Computed values

DFT-r2SCAN gives ZnIn6Al2GeN10 (P1) a net moment of 0.00 μB/atom. DFT-r2SCAN gives orthorhombic TiRh3In2 (Cmmm) a net moment of 0.00 μB/atom. rev-vdW-DF2 gives monoclinic Ir9(NH3)2(AsS)9 (P21) a net moment of 0.00 μB/atom. DFT-HSE06 predicts that K2TiO2(O2) (Cmcm) has a net moment of 0.00 μB/atom. r2SCAN+rVV10 predicts that SnSiF6 (R-3) has a net moment of 0.00 μB/atom. DFT-HSE06 gives monoclinic CaO2 (C2/c) a net moment of 0.00 μB/atom. DFT-HSE06 gives Ti16Ge7OsO48 (P222) a net moment of 0.00 μB/atom. DFT-PBEsol predicts that tetragonal Ba4PbAcIn2O10 (P4/mmm) has a net moment of 0.00 μB/atom. DFT-r2SCAN predicts that orthorhombic AgZn2AlO4 (Pmn21) has a net moment of 0.00 μB/atom. DFT-r2SCAN gives rhombohedral HfTaC2 (R-3m) a net moment of 0.00 μB/atom. DFT-r2SCAN gives Ag2RuNbO6 (C2) a net moment of 0.00 μB/atom. DFT-r2SCAN predicts that monoclinic CsKCa6Si2As2 (P2/m) has a net moment of 0.00 μB/atom. r2SCAN+rVV10 predicts that trigonal Ba2Bi3SbO12 (P-31m) has a net moment of 0.00 μB/atom. r2SCAN+rVV10 gives trigonal Zn3As2 (P-3m1) a net moment of 0.00 μB/atom. DFT-r2SCAN predicts that Au2InAl2Sn (P-4m2) has a net moment of 0.00 μB/atom. DFT-r2SCAN gives hexagonal Ta5N6 (P63/mcm) a net moment of 0.00 μB/atom.